Computed values

Calculations on Ti₂GeN (P6₃/mmc, No. 194) with PBEsol yield a c33 of 318.1 GPa, a c44 of 134.4 GPa and a Poisson's ratio (Voigt–Reuss–Hill average) of 0.272. With optB88-vdW, we obtain for neutral V(La) in LaPdGeP (P4/nmm, No. 129) (32-atom supercell, elemental reference states) a defect formation enthalpy ΔHf of 4.97 eV. With r2SCAN-L, we obtain for neutral Hᵢ in Nb₃C₂ (niobium carbide) (R3̄c, No. 167) (supercell of 40 atoms, under carbon-rich conditions) (remark: doubtful: it includes the strain energy of another functional's geometry) a defect formation enthalpy ΔHf of -0.24 eV. Calculations on neutral V(Ti) in intermetallic MgZr₃Ti₂ (P4/mmm, No. 123) (supercell of 24 atoms) with r2SCAN yield an average displacement of first-nearest-neighbor atoms away from the defect site of -0.154 angstrom and a maximum host-atom displacement of 2.297 angstrom. With PBEsol, we obtain for the (010) surface of La₂CoPtGe₄ (lanthanum cobalt platinum germanide) (Amm2, No. 38) (4.3 Å thick film) a surface energy per unit area of 1.26 J m⁻². With HSE06, we obtain for P(Te) (next to 2 Cu and 2 Zr) in Cu₂ZrTe₃ (copper zirconium telluride) (C2/m, No. 12) (1 of 12 replaced) a N(E) within ~0.4 eV of EF of 0.217 states/eV per atom. With r2SCAN, we obtain for AgCd2GaSe4 (I-42m) an average volume per atom of 26.8 Å3/atom. Calculations on neutral Ir(Al) (5-fold site) in intermetallic LaIr₂Al₃ (Cmcm, No. 63) (24-atom supercell, elemental reference states) with PET-OMat-S (machine-learned potential) yield a defect formation enthalpy ΔHf of 1.03 eV. Calculations on Sr(Ca) in CaCoF₅ (calcium cobalt fluoride) (C2/c, No. 15) (1 of 4 replaced) with TM (remark: not the ground state) yield a total spin moment ms of the cell of 16 μB and a largest on-site spin moment of 3.183 μB. With PBEsol, we obtain for the (110) surface of Sc₄AsSe₄ (I4/m, No. 87) (6.0 Å thick film) a N(E) within ~0.2 eV of EF of 0.609 states/eV per atom. Calculations on a neutral Ba vacancy in BaSrPt (P3m1) (27-atom cell, from the pure elements) with r2SCAN yield a defect formation enthalpy ΔHf of 2.56 eV. Calculations on a sheet of HfVS₂Te₂ with r2SCAN yield a net magnetic moment μ of 0.21 μB per atom.